DFT-r2SCAN predicts that Al₂GaIr₃Rh₃Sc₃ in Imm2 has a mean distance from Al to its 8 nearest neighbours of 2.676 Å.